DFT results

Zr-Pd-In compound ZrPd₆In (space group P4/mmm) / LDA / density of states within about 0.2 eV of the Fermi energy: 0.380 states/eV per atom
InHf4N4 (space group I4/m) / TPSS / density of states within about 0.2 eV of the Fermi energy: 0.347 states/eV per atom
V-Co-Pd compound V₆CoPd (space group Pm-3) / r²SCAN / density of states within about 0.2 eV of the Fermi energy: 1.286 states/eV per atom
strontium titanium aluminum oxide Sr₂TiAlO₆ (space group Fm-3m), using the Sr₂ZrAlO₆ cell parameters / rMS-RPBEl / density of states within about 0.2 eV of the Fermi energy: 0.471 states/eV per atom
SrMg2Si2 (space group I4/mmm) / GGA-PBEsol / density of states within about 0.2 eV of the Fermi energy: 0.347 states/eV per atom / G_VRH: 37.36 GPa / Young's modulus (Voigt–Reuss–Hill average): 91.34 GPa / single-crystal elastic constant C11: 104.9 GPa / single-crystal elastic constant C12: 22.23 GPa / single-crystal elastic constant C13: 33.29 GPa
WRuNi2 (space group P4/mmm) / GGA-PBEsol / density of states within about 0.2 eV of the Fermi energy: 0.698 states/eV per atom / average Fermi velocity: 2.825 10⁵ m/s / G_VRH: 139.1 GPa / Young's modulus (Voigt–Reuss–Hill average): 360.2 GPa / single-crystal elastic constant C11: 433.4 GPa / single-crystal elastic constant C12: 264.0 GPa
Si3CSn2 (space group Imm2) / mBEEF / density of states within about 0.2 eV of the Fermi energy: 0.097 states/eV per atom
gold chromium oxide Au₂CrO₂ (space group P-3m1), +1% isotropic strain within the (0001) plane / HISS (remark: doubtful) / density of states within about 0.2 eV of the Fermi energy: 0.150 states/eV per atom